First-principles data

Formula; Symmetry; Theory; Remark; top zone-centre optical mode [cm^-1]
As4HfNi4Zr2; Pm, no. 6; SevenNet-l3i5 (machine-learned potential); without LO-TO splitting; 249